First-principles data

Compound  Case  Theory  Remark  Result
a free-standing (101) film of 8 cation layers cut from tetragonal (P42/nmc) ZrO2  indexed on a 3.6 × 3.6 × 5.2 Å cell, in-plane lattice relaxed, with areas as cut, bare  one-shot HSE06 on r2SCAN+rVV10 orbitals and geometries  this method missed its lab check; the k-mesh can miss a band edge  ionization energy from the bulk VBM averaged over both surfaces 8.36 eV
free-standing (-101) slab of monoclinic (P21/c) HfO₂ with 8 cation layers  clean surface  r2SCAN+rVV10  not checked against measurements; the k-mesh can miss a band edge  energy from the valence band maximum to the vacuum level (average of both surfaces) 6.88 eV; electron affinity averaged over both surfaces 2.37 eV; theoretical band-gap energy (counting any surface states) 4.5 eV
free-standing (-101) slab of monoclinic (P21/c) Hf₀.₅Zr₀.₅O₂ with 8 cation layers  alternately stacked Hf and Zr planes, NH replacing O at a coverage of 1 per 35 Å² cell on each face  one-shot HSE06 on r2SCAN+rVV10 orbitals and geometries  not checked against measurements; sensitive to the arrangement of H; the k-mesh can miss a band edge  energy from the valence band maximum to the vacuum level (average of both surfaces) 6.25 eV; electron affinity averaged over both surfaces 1.46 eV; theoretical band-gap energy (counting any surface states) 4.8 eV